Compound	Symmetry	Case	Functional	Remark	E_vac − E_F [eV]
Ca₂Pd₂Cu intermetallic	No. 43	(100) face, film 7.2 angstroms in thickness	vdW-DF-cx	-	2.88
ScRuIn intermetallic	No. 107	(110) face, film 11.8 angstroms in thickness	HISS	doubtful	4.19
TaW₂Mo₈ intermetallic	No. 12	(001) face, film 11.9 angstroms in thickness	HSE06 hybrid DFT	-	3.99
TiTe4	P4/mcc	(110) surface, 13.7 Å film	WC	-	4.26
Ni₇Zn₃ intermetallic	No. 12	(110) face, film 10.3 angstroms in thickness	r2SCAN meta-GGA	doubtful	4.59
Ta₅Se₂ (tantalum selenide)	No. 139	nanosheet, 1L	r²SCAN+D3(BJ)	-	3.86
Lu₂BiO₂ (lutetium bismuth oxide)	-	(101) surface slab, film thickness ~7 Å, plane indexed on the ordered lattice, La replacing the outermost Lu atoms	HSE12+SOC	doubtful	1.77
Mg4ZnGa	P4/mmm	(110) surface, 6.9 Å film	HSE06 hybrid DFT	-	3.88
CaAg₂Ge₂ (calcium silver germanide)	No. 139	(100) face, film 8.6 angstroms in thickness	r²SCAN+rVV10	-	4.02
LaCuIn	P-62m	(10-10) surface, 12.9 Å film	DFT (PBEsol)	-	2.86
Ag₄Cu intermetallic	No. 63	(100) face, film 4.0 angstroms in thickness	DFT (PBEsol)	-	4.60
TiPdIn intermetallic	No. 189	(101̄0) face, film 17.6 angstroms in thickness	HSE06 hybrid DFT	doubtful	4.26